Computed values

| Crystal | Symmetry | Case | Functional | Remark | Result | expt. |
|---|---|---|---|---|---|---|
| Ga4Ir2Sr3 | #12 | (010) facet, 6.7 Å film | r2SCAN | - | work function 3.37 eV | - |
| ZnRb2AsH | #11 | (100) facet, 13.4 Å film | HSE06 | - | calculated E_gap 1.86 eV | - |
| HfZrCTe | P-3m1 | (11-20) surface, 7.0 Å film | rev-vdW-DF2 | - | calculated E_gap 0.00 eV | - |
| La4RhIn | C2/c | (001) surface, 5.6 Å film | PBEsol | - | D(E) averaged from about 0.2 eV below to about 0.2 eV above EF 1.290 states/eV per atom | - |
| Ga6Ir4Y | - | (001)-oriented film, about 9 Å thick (on the ordered crystal's own axes), with Cd for the outermost Ga | PBEsol | - | average distance from each atom to its closest neighbor 2.531 Å; thickness excluding van der Waals radii 8.606 Å; nearest-neighbor distance between a substituted site and the rest of the film 2.785 Å | - |
| Fe2ZrBa3O9 | #164 | S replacing O (next to 2 Fe), 11.1% S | GAM | doubtful: the moment doesn't fit the electron count, so bands are partly filled on this k-mesh | total spin magnetic moment of the cell 8.24 μ_B; largest atomic spin magnetic moment 3.442 μ_B | - |
| TaHf2S4Se2 | #12 | 2D form, 4 layers | r2SCAN+D3(BJ) | - | average distance from each atom to its closest neighbor 2.526 Å; thickness excluding van der Waals radii 21.46 Å; average interlayer spacing 6.064 Å | - |
| GaMoO4 | #109 | - | PBEsol | - | D(E) averaged from about 0.4 eV below to about 0.4 eV above EF 0.397 states/eV per atom; spin polarization ratio near the Fermi energy 41.94 %; Hill-averaged shear modulus GH 87.06 GPa; E_VRH 230.6 GPa; elastic constant C11 360.3 GPa; elastic constant C12 101.8 GPa | - |
| Zn6Ni5Ir | #65 | - | PBEsol | - | bulk modulus B0 182 GPa | - |
| NpSeO5 | #11 | - | HSE06+D3(BJ) | - | calculated E_gap 3.22 eV | - |
| NiRh2YB | #10 | Ga replacing B, 1 in 6 | r2SCAN | - | lattice parameter along the a axis 4.019 Å; b 4.247 Å; c lattice constant 4.241 Å; average distance from the dopant site to its 6 nearest neighbors 2.295 Å; relative change in mean atomic volume 4.278 % | - |
| Sc4FeTe | C2/c | (001) surface, 10.1 Å film | HSE06 | - | work function 3.27 eV | - |
| MgO | #186 | - | BLYP | - | calculated minimum direct band gap 3.667 eV | MgO (rock-salt, Fm-3m): band gap = 7.8 eV (approximate) |
| Al3CuRu | #107 | (110) facet, 4.4 Å film | r2SCAN+rVV10 | - | work function 4.65 eV | - |
| AlMn3B4 | #47 | Ga replacing B (8-fold site), 1 in 16 | PBEsol | - | D(E) averaged from about 0.4 eV below to about 0.4 eV above EF 0.563 states/eV per atom; spin polarization ratio near the Fermi energy 10.88 %; total spin magnetic moment of the cell 8.284 μ_B; largest atomic spin magnetic moment 1.571 μ_B | - |
| AlGa2MgCa | #119 | (100) facet, 4.2 Å film | r2SCAN+rVV10 | - | surface energy per unit area 1.06 J/m^2 | - |
| AlMoHf6 | #139 | (100) facet, 6.8 Å film | HSE06 | doubtful: it includes the strain energy of another functional's geometry | surface energy per unit area 1.88 J/m^2 | - |
| Pd4Te | P-421c | (001) surface, 14.4 Å film | r2SCAN | - | surface energy per unit area 1.14 J/m^2 | - |
| Sn3Si5Ge8 | R3m | - | r2SCAN | - | D(E) averaged from about 0.4 eV below to about 0.4 eV above EF 0.048 states/eV per atom | - |
| FeRb3O3 | #12 | - | r2SCAN+rVV10 | - | largest atomic spin magnetic moment 3.682 μ_B | - |
| NbVC | P3m1 | Ge substituting for C (next to 6 V), 1 in 12 | rev-vdW-DF2 | - | D(E) averaged from about 0.4 eV below to about 0.4 eV above EF 0.675 states/eV per atom | - |
| Al4CuAg3La2 | #115 | - | PBEsol | - | bulk modulus B0 87 GPa | - |
| SrCuScN | P4/nmm | - | HSE06 | - | cell volume per atom 20.0 Å3/atom | - |
| CdMgCs2Sb2 | #115 | - | LDA | - | calculated E_gap 0.16 eV | - |